Calculated properties

Calculations on NO adsorbed on Ge(100)-(2×1) with one OH and one H per dimer, all OH on the same side of the row (coverage 0.78 × 10¹⁴ cm⁻², molecular state) with r2SCAN+rVV10 (remark: at best metastable, as a reacted form is lower in r2SCAN+rVV10) yield a nearest nonbonded approach of adsorbate N to surface O of 2.72 Å and a largest change in d(N–O) from the free to the adsorbed molecule of 0.001 Å.